H-covered Si(001)-2×1, band of the Si-B stretch of BH2 bonded to two Si (mixed with the wag of BH2 bonded to two Si; the higher in wavenumber of 2 such; one mode per cell) at the reacting site after the step BH3(g) + H* → BH2* + H2(g) (at a surface Si atom), 2.4 nm² cell by PBEsol (remark: not checked against measurements; other bonds also changed, which the equation doesn't show; the product may have lower forms; rough, from few k-points) => infrared intensity (per cell, summed over both in-plane directions) 72 km/mol
amorphous Ga-Zn-O with Ga:Zn = 1:5, Zn atom (bonded to 4 O; 3.99 Å from the defect) at an O vacancy holding one H (charge -1; as H on metal; the missing O was bonded to 1 Ga and 3 Zn; nearest metals Zn at 1.6 Å, Zn at 2.2 Å, Zn at 2.2 Å, Ga at 2.3 Å and Zn at 3.3 Å) by LAK on r2SCAN geometries (remark: such values missed their lab check; a learned potential made the glass; it may ionize in a larger cell; metals trap two of the electrons, and in HSE06 such forms are almost never as stable as charge +1) => quadrupole coupling C_Q of ⁶⁷Zn -22.4 MHz
α-In2Se3-structured bilayer In2S3 with cation coordination 4-6-6-4 and site sequence AbBcA BaCcB from bottom to top, biaxial strain of -4%, stacking sequence read from the bottom up, capital letters denote anions by r2SCAN+rVV10 (remark: not checked against measurements; a layer's own planes slip at some shifts, so it may keep its form only by symmetry) => interlayer spacing between the facing atomic planes 3.052 Å, electrostatic potential step (vacuum above minus below) 3.2 mV, interlayer shear mode of rigid layers 13.6 cm-1, interlayer breathing mode of rigid layers 25.3 cm-1, mean electrostatic potential at the upper layer's atoms minus the lower's 3.0 mV, electron transfer from the lower layer to the upper -0.23 ×10¹² cm⁻²
gaseous GeCp(OH), name: (cyclopentadienyl)(hydroxo)germanium by binary-encounter-Bethe (BEB) theory on G0W0 levels//ωB97X-D3(BJ) (remark: not checked against measurements) => total electron-impact ionization cross section at 10 eV 0.487 Å², total electron-impact ionization cross section at 12 eV 1.55 Å², total electron-impact ionization cross section at 15 eV 3.62 Å², total electron-impact ionization cross section at 20 eV 7.44 Å², total electron-impact ionization cross section at 30 eV 12.9 Å², total electron-impact ionization cross section at 50 eV 17.2 Å²
α-cristobalite SiO2(101) with 4.9 single silanols per nm², band of the rock of CH3 bonded to N (mixed with the antisymmetric deformation of CH3 bonded to N; the highest in wavenumber of 3 such; one mode per cell) at the reacting site before the step O-Hf(C5H5)(NMe2)(OH)* + H2O → O-Hf(C5H5)(OH)2* + HNMe2 (earlier: HfCp(NMe2)3 binds at O-H and loses NMe2 as HNMe2, then H2O replaces the grafted group's NMe2 with OH, releasing HNMe2), 1.6 nm² cell by rev-vdW-DF2 (remark: not checked against measurements) => infrared intensity (per cell, field normal to the surface) 7.2 km/mol
isolated Ge adatom on Rh(100) by transition-state theory on PBEsol with r2SCAN+rVV10's prefactor (remark: the same calculation in r2SCAN+rVV10 missed its lab check on barriers) => rate per path of hopping in the easiest direction (25 °C) 5.8e-05 s⁻¹, rate per path of hopping in the easiest direction (100 °C) 0.14 s⁻¹, rate per path of hopping in the easiest direction (250 °C) 1100 s⁻¹, rate per path of hopping in the easiest direction (400 °C) 150000 s⁻¹
planar-constrained hexagonal h-AlN with 16.7% of the cations replaced by In and 16.7% by Y, relaxed lattice parameters and positions (zero stress), one Al32In8Y8N48 SQS, no configurational averaging by r2SCAN+rVV10 => mean Bader charge of Al 2.50 e, mean Bader charge of In 1.58 e, mean Bader charge of Y 1.97 e, mean Bader charge of N -2.26 e
the reaction SiH2Cl2* → SiHCl2* + H* on Si-terminated PtSi(011) (axes b < a < c) precovered with 3.8 CH3 per nm², 1.58 nm² cell by harmonic transition-state theory on RPBE//rev-vdW-DF2 (remark: the reactant is unbound in this method, so this means little) => log10 of the forward rate constant in s⁻¹ (200 °C) 8.6, log10 of the forward rate constant in s⁻¹ (300 °C) 9.2, log10 of the forward rate constant in s⁻¹ (400 °C) 9.6
surface reaction AlHF2_ads → AlHF_ads + F_ads on single-crystal Pt(111) by RPBE//rev-vdW-DF2 (remark: no saddle was found on the path) => energy of the proposed path's top above the adsorbed reactant 1.21 eV, energy of the proposed path's top relative to the gas-phase reactant 0.96 eV
diffusion of the Al self-interstitial along the (112)[1-10] symmetric tilt grain boundary in θ-CuAl2 by r²SCAN (remark: not checked against measurements; the defect's lowest form includes an antisite, and might come apart) => migration barrier (along [1-10]) 1.10 eV
gaseous ScEt2(NH2), name: amidodiethylscandium by G0W0@ωB97X-D3(BJ)//ωB97X-D3(BJ) (remark: not checked against measurements) => binding energy of occupied level 1 (counted from the highest, with levels of like energy grouped) 8.1 eV, binding energy of occupied level 2 (counted from the highest, with levels of like energy grouped) 8.5 eV, binding energy of occupied level 3 (counted from the highest, with levels of like energy grouped) 9.0 eV, binding energy of occupied level 4 (counted from the highest, with levels of like energy grouped) 12.1 eV, binding energy of occupied level 5 (counted from the highest, with levels of like energy grouped) 12.3 eV, binding energy of occupied level 6 (counted from the highest, with levels of like energy grouped) 12.4 eV
bare Au(111), etch step ClF3(g) → ClF2 (on 2 Au) + F (on 2 Au) (ClF3 breaking its Cl-F bond), 1.16 nm² cell by r2SCAN+rVV10 (remark: not checked against measurements) => reaction energy (from the separated reactants to the product) -3.10 eV
α-Al2O3 in R-3c, Ru on Al's site, charge +2, spin 3/2, about C3 symmetry, nucleus: Ru with 6 O at 1.89 to 1.96 Å, part of the defect and with the most spin by DD-PBE0 on HSE06 geometries => net spin on the atom (in its Voronoi cell) 2.161 electrons
bilayer of GaSe-type In2SSe (S-In-In-Se from the bottom) on GaSe-type In2SSe (Se-In-In-S from the bottom) with its upper layer shifted 7/12 of the cell's long diagonal from AbbA AccA stacking, sites lettered from the bottom, anions in capitals, AbbA BaaB is at 1/3 by r2SCAN+rVV10 (remark: not checked against measurements) => energy relative to AbbA BaaB stacking 17.77 meV per unit cell, interlayer spacing between the facing atomic planes 3.054 Å
H abstraction from CH3CH(CH3)OH* forming CH3C(CH3)OH* and H* on Ru(0001) functionalized with 2.5 acac per nm², 1.59 nm² cell, acac: acetylacetonate by RPBE//rev-vdW-DF2 (remark: the barrier may be too high, as the path starts above the reactants' lowest state) => energy of the transition state relative to the gas-phase reactant 1.44 eV
IrSi in Pnma, dissolved Y, rich limits set by the pure elements or spontaneous vacancies, ignoring other compounds by r²SCAN (remark: this method missed its lab check; this route is in doubt) => equilibrium activation energy of diffusion by Ir vacancies, from its most stable site (Ir-rich) 4.36 eV, equilibrium activation energy of diffusion by Ir vacancies, from its most stable site (Si-rich) 2.03 eV
clean GaN(10-10) surface, ordered monolayer of the thiol C6HF5S (R-SH → RS* + H*, R = pentafluorophenyl, H* on a surface anion), packing density 2.43 molecules/nm², 2 per supercell by optB88-vdW on rev-vdW-DF2 geometries (remark: this kind of calculation missed its lab check; such changes were mostly too negative) => change in work function on coating (the step in the vacuum level, with no band bending) 0.41 eV
AlN, nitrogen vacancy defect paired with a beryllium atom occupying an aluminum lattice site (Vac(N)–Be(Al)), total spin moment of 1 μB in the +1 charge state and 0 μB in the 0 charge state by HISS (remark: such values missed their lab check) => vertical emission energy if radiative (electron capture at charge +1) 3.03 eV, vertical photoionization energy (electron release from charge 0) 5.52 eV, vertical emission energy if radiative (hole capture at charge 0) 1.10 eV, vertical photoionization energy (hole release from charge +1) 3.59 eV
Pt(MeCp)Me3 adsorbed on bare In0.5Ga0.5As(110), undissociated, 0.69 molecules/nm² by HSE06-D3//r2SCAN+rVV10 (remark: the same calculation in r2SCAN+rVV10 missed its lab check; partly dissociated, with a bond stretched by over 18%; the alloy is an ordered stand-in) => adsorption energy (negative if bound) -1.28 eV
A-La2O3, chromium atom occupying a lanthanum lattice site (Cr(La)), total spin moment of 1 μB in the +4 charge state and 0 μB in the +3 charge state by HSE06 (remark: an unsure charge correction; the host itself traps this carrier about as well) => transition level above valence band (+4/+3) 0.33 eV, transition level below conduction band (+4/+3) 4.91 eV
amorphous In-Ga-Zn oxide (In:Ga:Zn = 2:3:1), O atom (bonded to 2 In and 1 Zn; 3.09 Å from the defect) at an O vacancy (charge 0; the missing O was bonded to 1 In and 2 Ga; nearest metals Ga at 1.7 Å, Ga at 1.8 Å, In at 2.6 Å, In at 3.2 Å and Zn at 3.5 Å) by LAK on r2SCAN geometries (remark: such values missed their lab check; a learned potential made the glass) => quadrupole coupling C_Q of ¹⁷O 2.99 MHz
Al(dmap)Cl2 adsorbed on Al-terminated NiAl(100), dmap: 1-dimethylamino-2-propoxide by detailed balance with unit sticking on RPBE//rev-vdW-DF2 (remark: the same calculation in rev-vdW-DF2 missed its lab check on binding energies) => log10 of the desorption rate constant in s⁻¹ (200 °C) 8.5, log10 of the desorption rate constant in s⁻¹ (300 °C) 10.2, log10 of the desorption rate constant in s⁻¹ (400 °C) 11.4
cubic Y2O3 in Ia-3, Ca on Y's site next to Zr on Y's site, in its lowest form at each charge by DD-r2SCAN (remark: not checked against measurements) => transition level above valence band (0/-1) 6.19 eV, pressure coefficient of the transition level's height above the valence band (0/-1) 17 meV/GPa, pressure coefficient of the transition level's depth below the conduction band (0/-1) 12 meV/GPa
Mg segregated at the Σ5 (210)[001] symmetric tilt grain boundary in bcc W, 0.90 nm² per solute atom by RPBE (remark: only its sign in r2SCAN was checked against measurements) => Rice-Wang change in the work of separation per solute atom (negative if embrittling) (solute left where the cleavage finds it) -0.65 eV
the reaction H2O2* → OOH* + H* on Ir(111) precovered with 2.5 Me-amd per nm², 1.61 nm² cell, Me-amd: N,N'-dimethylacetamidinate by RPBE//rev-vdW-DF2 (remark: it binds differently on the clean surface; the clean surface's cell may differ in width) => energy of the transition state less that on the clean surface, both relative to the gas -0.28 eV
gaseous Nb(iPr)Cl4, name: tetrachloro(isopropyl)niobium by binary-encounter-Bethe (BEB) theory on G0W0 levels//ωB97X-D3(BJ) (remark: not checked against measurements) => peak total electron-impact ionization cross section 27.3 Å², electron energy at the peak of the ionization cross section 70 eV
hydroxyl-covered monoclinic HfO2(-111) with OH densities of 2.3 nm⁻² (terminal) and 2.3 nm⁻² (bridging), Cr atom (bonded to 6 C) of intact adsorbed Cr(CO)6, surface coverage 0.76 nm⁻² by r2SCAN+rVV10 (remark: a bond of the surface opens) => shortest bond length Cr-C 1.84 Å, longest bond length Cr-C 2.07 Å, height above the adsorbate-free surface's top heavy atom 2.0 Å
amorphous In-Ga-Zn-O (In:Ga:Zn = 2:1:3), In atom (bonded to 4 O; 3.70 Å from the defect) at an O vacancy holding one H (charge -1; as H on metal; the missing O was bonded to 3 In; nearest metals In at 2.1 Å, In at 2.6 Å, In at 2.6 Å, Ga at 2.6 Å and Ga at 3.1 Å) by HSE06 on r2SCAN geometries (remark: such values missed their lab check, which had only other elements; a learned potential made the glass; the structure isn't a minimum in HSE06; it may ionize in a larger cell; metals trap two of the electrons, and in HSE06 such forms are almost never as stable as charge +1) => quadrupole coupling C_Q of ¹¹⁵In 90 MHz
amorphous As2Se3, one CO molecule, at one cell's lowest site, centred 2.67 Å from the nearest atom of the undisturbed glass, closest contact C to Se 3.16 Å by PBE0-D3(BJ) on r2SCAN+rVV10 geometries (remark: not checked against measurements; a learned potential made the glass) => solution energy (from the free gas, negative if bound) -0.17 eV
amorphous In-Ga-Zn-O (In:Ga:Zn = 3:1:1), O atom (bonded to 3 In at 2.06 to 2.17 Å), quenched structure 7, no defects by HSE06 on r2SCAN geometries (remark: such values missed their lab check; a learned potential made the glass) => quadrupole coupling C_Q of ¹⁷O 3.25 MHz
amorphous In-Zn-O with In:Zn = 1:2, O atom (bonded to 1 In and 3 Zn; 3.26 Å from the defect) at interstitial H (charge -1; as H on metal; nearest metals Zn at 1.7 Å, In at 2.0 Å, Zn at 2.7 Å, In at 2.8 Å and Zn at 2.9 Å) by r²SCAN (remark: such values missed their lab check; a learned potential made the glass; usually not the lowest form at this charge; includes a lasting rearrangement of the glass) => quadrupole coupling C_Q of ¹⁷O -2.61 MHz, field-gradient asymmetry η 0.60
2×1-reconstructed Ge(100) with SH and H sharing each dimer and no alternation of the SH side along the row, reaction S-H* + Si2Cl6 → S-Si(SiCl3)Cl2* + HCl (first ligand exchange; SiCl3 = trichlorosilyl), 1.28 nm² supercell by transition-state theory on ωB97M-V//r2SCAN+rVV10 with a CCSD(T) cluster correction (remark: r2SCAN+rVV10 missed its lab check on barriers) => log10 of the rate constant of crossing the barrier in s⁻¹ (from the adsorbed state, 300 °C) 3.1, log10 of the rate constant of crossing the barrier in s⁻¹ (from the adsorbed state, 400 °C) 4.4